{"compound": "titanium(IV) sulfide", "system": "Bi_{S} in a sheet, 1/24 substitution", "method": "GFN1-xTB (tight binding)", "remark": "doubtful", "theoretical widest gap in the density of states around EF [eV]": 0.498}
{"compound": "OII-hafnia", "system": "Fe_{Hf}, 1/8 substitution", "method": "DD-RSH-CAM", "remark": "doubtful", "theoretical widest gap in the density of states around EF [eV]": 2.397, "observed": "HfO2 (phase not stated): band gap 6.0 eV (gate oxide)"}